Calculated properties

Task: estimate the LAK on r2SCAN geometries result for an In atom (bonded to 4 O and 1 H; to 5 O without the defect; 2.19 Å from the defect) at an O vacancy holding two H (charge 0; as two H on metals; the missing O was bonded to 1 In, 1 Ga and 1 Zn; nearest metals Ga at 1.8 Å, Zn at 2.2 Å, In at 2.3 Å, Zn at 2.8 Å and Ga at 3.6 Å) in a-InGaZnO4 (remark: such values missed their lab check, which had only other elements; a learned potential made the glass; includes a lasting rearrangement of the glass).
Answer: ¹¹⁵In C_Q -360 MHz